DFT results

Calculations on Na2Ca2Eu (P-3m1) with r2SCAN+rVV10 yield a formation energy per atom of 0.0 eV atom⁻¹.

Calculations on O5Ra2Sc2 (No. 57) (spin-paired calculation) with r2SCAN yield a formation energy per atom of -3.3 eV atom⁻¹.

With r2SCAN, we obtain for EuPPd2Pt (No. 129) a formation energy per atom of -0.9 eV atom⁻¹.

With rev-vdW-DF2, we obtain for Cl12PbZn4 (No. 149) a formation energy per atom of -1.1 eV atom⁻¹.

Calculations on BiCl6Na (No. 148) with vdW-DF3-opt2 yield a formation energy per atom of -1.0 eV atom⁻¹.

With r2SCAN, we obtain for LuPtY2 (No. 14) a formation energy per atom of -0.8 eV atom⁻¹.

Calculations on indium oxychloride (No. 129) with r2SCAN yield a formation energy per atom of -1.5 eV atom⁻¹.

With r2SCAN, we obtain for Ca5GePd2 (No. 46) a formation energy per atom of -0.6 eV atom⁻¹.

With r2SCAN+rVV10, we obtain for Be4SbTe2I (I-42m) a formation energy per atom of -0.2 eV atom⁻¹.

Calculations on PbSeO3 (P21/m) with r2SCAN yield a formation energy per atom of -1.1 eV atom⁻¹. Experimentally, it has a formation enthalpy of -537.6 kJ/mol (monoclinic, 298 K).

Calculations on Au5CdPd (No. 8) with r2SCAN yield a formation energy per atom of -0.1 eV atom⁻¹.

With r2SCAN, we obtain for IrOsPSiTh (No. 129) a formation energy per atom of -1.0 eV atom⁻¹.

With r2SCAN, we obtain for AcAlGe (No. 74) a formation energy per atom of -0.7 eV atom⁻¹.

Calculations on zinc sulfate (No. 63) with r2SCAN+rVV10 yield a formation energy per atom of -1.6 eV atom⁻¹. As measured, ZnSO4 (Pnma) has a formation enthalpy of -978.55 kJ/mol (298 K).

With r2SCAN, we obtain for UOs2Si2 (I4/mmm) a formation energy per atom of -0.7 eV atom⁻¹.

Calculations on IrLaSiSnZn (No. 129) with r2SCAN yield a formation energy per atom of -0.8 eV atom⁻¹.